{"compound": "argutite (GeO2)", "system": "sulfur atom occupying an oxygen lattice site (SO), in the growth that favours it most, with chemical potentials relative to the elements of -0.6 eV for S and -2.73 eV for O", "method": "r2SCAN with HSE06 band edges", "remark": "not checked against measurements", "defect formation energy of the +2 charge state for EF at the valence band edge [eV]": 1.50, "defect formation energy of the +1 charge state for EF at the valence band edge [eV]": 2.14, "defect formation energy of the 0 charge state for EF at the valence band edge [eV]": 3.62, "formation energy ΔEf with the Fermi level at the center of the bandgap [eV]": 3.62}
{"compound": "one Ru atom on free-standing pristine monolayer 1H-MoS2, at 6% biaxial tension", "method": "r2SCAN+rVV10", "remark": "this method missed its lab check; may not be converged", "saddle-point energy for passing through, measured from the free-atom limit [eV]": -2.85, "saddle-point energy for Ru permeation through the sheet, relative to bulk Ru [eV]": 3.82}
{"compound": "the reaction Al(CH3)3I* + MoO2I* → Al(CH3)2I* + MoO2(CH3)I* on Mo(110)", "method": "harmonic transition-state theory on RPBE//rev-vdW-DF2", "remark": "an adsorbate has partly split; a pose with a barely broken bond is lower; a bond is so stretched that an adsorbate may be little more than its pieces; close to its periodic image, so may depend on the cell's size; the path may rise further; the barrier may be far too high, as the path may not begin at the reactant's lowest pose; only an estimate, as no saddle converged; a reactant or product has no intact minimum", "common logarithm of the rate constant of the forward reaction in s⁻¹ per site, at 200 °C and unit coverages": 6.7, "common logarithm of the rate constant of the forward reaction in s⁻¹ per site, at 300 °C and unit coverages": 7.6, "common logarithm of the rate constant of the forward reaction in s⁻¹ per site, at 400 °C and unit coverages": 8.2}
{"compound": "baddeleyite-type HfO2", "system": "phosphorus atom occupying an oxygen lattice site (PO), on the O site with 3 Hf neighbours at a mean 2.08 Å, net spin 0 μB at charge +5 and 1 μB at charge +4, in a metastable form at charge +4", "method": "HISS", "remark": "it has rearranged away from the named sites; one charge is never the lowest (negative U); an unsure charge correction; the host also self-traps holes; such values missed their lab check", "luminescence band width at 0 K for capture of a hole by the defect with charge +4 [eV]": 0.57}
{"compound": "the reaction MoO(OH)Cl2* → MoO(OH)Cl* + Cl* on Mo/N-terminated β-Mo2N(001)", "method": "rev-vdW-DF2", "remark": "this method missed its lab check", "Ea from the adsorbed reactant [eV]": 0.55}
{"compound": "H_O (one H on an O site) in amorphous In-Ga-Zn oxide with In:Ga:Zn = 5:1:3", "system": "mean over sites", "method": "r²SCAN", "remark": "a learned potential made the glass; not checked against measurements", "reaction energy per H for filling the vacancy from H2 gas (negative = favorable), charge state 0 when empty and +1 when filled, Fermi level at the CBM [eV]": -0.79, "reaction energy per H for filling the vacancy from H2 gas (negative = favorable), charge state +2 when empty and +1 when filled, Fermi level at the CBM [eV]": 0.02}
{"compound": "gas-phase ligand exchange MoH2Cp2 + Zn(C2H5)2 → MoH(C2H5)Cp2 + ZnH(C2H5)", "method": "ωB97M-V//ωB97X-D3(BJ)", "remark": "not checked against measurements", "ΔH_rxn at 298 K [kJ/mol]": 46.0, "free enthalpy of reaction ΔrG at 100 °C and 1 bar [kJ/mol]": 53.5, "free enthalpy of reaction ΔrG at 200 °C and 1 bar [kJ/mol]": 54.7, "free enthalpy of reaction ΔrG at 300 °C and 1 bar [kJ/mol]": 55.8, "free enthalpy of reaction ΔrG at 400 °C and 1 bar [kJ/mol]": 56.7}
{"compound": "near-interfacial V_O in an amorphous HfO2/In2O3 bilayer, both layers amorphous", "system": "6.5 Å into the amorphous In2O3 from interface 1, total charge 0, reaction: the O vacancy + H2 → 2 H on its cations", "method": "HSE06 + transition-state theory with a kT/h prefactor", "remark": "one path at one site in one model; an end point may not be fully relaxed; more than one step, with one saddle converged; the path dips below its end; not checked against measurements", "decadic logarithm of the ZPVE-corrected rate constant of the reverse reaction in s⁻¹ at 125 °C": 4.1, "decadic logarithm of the ZPVE-corrected rate constant of the reverse reaction in s⁻¹ at 400 °C": 8.0}
{"compound": "gas-phase protolysis Cu(Me-amd) + CH3OH → Cu(CH3O) + HMe-amd", "system": "HMe-amd: N,N'-dimethylacetamidine, Me-amd: N,N'-dimethylacetamidinate", "method": "ωB97X-D3(BJ)", "Cu-O distance (new bond, first product) [Å]": 1.79, "Mayer bond index for the Cu-O bond formed in the first product": 0.86, "Hirshfeld atomic charge of copper in product 1 [e]": 0.42, "new H–N bond length in the second product [Å]": 1.00, "Mayer bond order (MBO) of the newly formed H–N bond in the second product": 0.97}
{"compound": "the reaction star-C4* → CCC* + C* on Al-terminated Al3Ti(110)", "system": "star-C4: three bare carbon atoms around a fourth", "method": "optB88-vdW//rev-vdW-DF2", "remark": "the same calculation in rev-vdW-DF2 missed its lab check", "Ea from the adsorbed reactant [eV]": 0.97}
{"compound": "c-In2O3", "system": "cobalt atom occupying an indium lattice site (CoIn), in its lowest form at each charge", "method": "DD-r2SCAN", "remark": "the supercell may bias an open shell's anisotropy; not checked against measurements", "minimum dE_f/dε over defect orientations for biaxial tensile strain in the (001) plane, q = -1, EF at the VBM [meV/%]": 35, "(dE_f/dε_∥)_max over orientations, (001) biaxial strain, tension positive, q = -1, EF = E_VBM [meV/%]": 38, "lowest slope of formation energy vs. tensile strain among defect orientations, uniaxial stress along [110], charge -1, Fermi level at the valence band maximum [meV/%]": 12, "upper limit over orientations of the formation energy vs. tensile strain slope, uniaxial stress along [110], charge -1, Fermi energy at the valence band edge [meV/%]": 16}
{"compound": "rock-salt HfN", "space_group": "Fm-3m", "method": "r2SCAN+rVV10//rev-vdW-DF2", "remark": "not checked against measurements", "ΔGf(200 °C) from Hf(s) and N2(g, 1 bar), harmonic approximation [eV atom⁻¹]": -1.744, "ΔGf(300 °C) from Hf(s) and N2(g, 1 bar), harmonic approximation [eV atom⁻¹]": -1.696, "ΔGf(400 °C) from Hf(s) and N2(g, 1 bar), harmonic approximation [eV atom⁻¹]": -1.650}